DFT results

the study of doping limits (r2SCAN, against HSE06's band edges) predicts that La2ZnNiO6 (P21/c) has an E_pin(p-type) − E_VBM of 0.94 eV, an n-type pinning energy below the CBM of -0.17 eV and a minimum of the electron and hole doping limits of -0.17 eV. the study of doping limits (r2SCAN, against HSE06's band edges) predicts that rock salt MgS has an E_pin(p-type) − E_VBM of 0.02 eV, an n-type pinning energy below the CBM of 0.10 eV and a larger of the n-type and p-type doping limits of 0.10 eV. the study of doping limits (r2SCAN, against HSE06's band edges) gives Bi2Sr2O7 (Imma) an E_pin(p-type) − E_VBM of 1.41 eV and an n-type pinning energy below the CBM of -1.48 eV. the study of doping limits (r2SCAN+rVV10, against HSE06's band edges) gives ScTlSe2 (R-3m) an E_pin(p-type) − E_VBM of -1.53 eV and an n-type pinning energy below the CBM of 0.42 eV. the study of doping limits (r2SCAN, against HSE06's band edges) predicts that Cd4Mg3S7 (P63) has an E_pin(p-type) − E_VBM of 0.24 eV and an n-type pinning energy below the CBM of -0.48 eV. the study of doping limits (r2SCAN+rVV10, against HSE06's band edges) predicts that Hf2TeSe3 (C2/m) has an E_pin(p-type) − E_VBM of -0.18 eV and an n-type pinning energy below the CBM of -1.00 eV. the study of doping limits (r2SCAN, against HSE06's band edges) predicts that Pd3Cs2Se4 (Fmmm) has an E_pin(p-type) − E_VBM of -0.86 eV and an n-type pinning energy below the CBM of -0.28 eV. the study of doping limits (r2SCAN+rVV10, against HSE06's band edges) predicts that MgZnGa2Al2Te2Se6 (C2) has an E_pin(p-type) − E_VBM of 1.18 eV, an n-type pinning energy below the CBM of 0.94 eV and a minimum of the electron and hole doping limits of 0.94 eV. the study of doping limits (r2SCAN+rVV10, against HSE06's band edges) gives LiSbO2 (C2/c) an E_pin(p-type) − E_VBM of 0.67 eV, an n-type pinning energy below the CBM of 0.82 eV and a minimum of the electron and hole doping limits of 0.67 eV. the study of doping limits (r2SCAN, against HSE06's band edges) gives NaCu3Zr2O6 (C2/m) an E_pin(p-type) − E_VBM of 0.12 eV and an n-type pinning energy below the CBM of 1.94 eV. the study of doping limits (r2SCAN, against HSE06's band edges) gives AlGaK2TeSe3 (Cmmm) an E_pin(p-type) − E_VBM of -0.35 eV and an n-type pinning energy below the CBM of 1.24 eV. the study of doping limits (r2SCAN+rVV10, against HSE06's band edges) predicts that CuAsO2 (Pbcm) has an E_pin(p-type) − E_VBM of 0.01 eV, an n-type pinning energy below the CBM of 1.92 eV and a minimum of the electron and hole doping limits of 0.01 eV.